Calculated properties

We ran DFT (PBEsol) on wurtzite AlN with Ca on 8.33% of the cation sites and Ti on 8.33% of the cation sites ((0001) film at +2% biaxial strain, one quasi-random Al40Ca4Ti4N48 cell, single domain) (remark: not checked against measurements) and found that its elastic constant C11 is 292 GPa, its elastic constant C12 is 117 GPa, its elastic constant C13 is 113 GPa, its elastic constant C33 is 221 GPa and its elastic constant C44 is 104 GPa.
When an adlayer of tmeda on Co(0001) (0.85 nm² cell, tmeda: tetramethylethylenediamine) is calculated with RPBE//rev-vdW-DF2 (remark: not checked against measurements), the mean adsorption energy per adsorbate (negative if bound) (1.2 per nm²) is 0.56 eV and the mean adsorption energy per adsorbate (negative if bound) (2.4 per nm²) is 0.58 eV.
When a single gas-phase pair of neutral Ne and Fe atoms (lowest electronic state located, positive if the negative end points away from Fe) is calculated with scalar-relativistic r²SCAN, the dipole moment (1.6 Å apart) is -2.87 D, the dipole moment (1.8 Å apart) is -2.39 D, the dipole moment (2 Å apart) is -1.95 D, the dipole moment (2.2 Å apart) is -1.53 D, the dipole moment (2.4 Å apart) is -1.16 D and the dipole moment (2.6 Å apart) is -0.86 D.
We ran r²SCAN ΔSCF on r²SCAN+rVV10 geometries on an N atom (bonded to 2 C and Si, and to Ti of the surface) of intact adsorbed trimethyl(pyrrolidino)silane on bare (100) face of TiN (at a coverage of 0.86/nm²) (remark: its lab check passed, but had no case like this) and found that its initial-state part of the N 1s shift (relative to the substrate's own line) is 1.41 eV.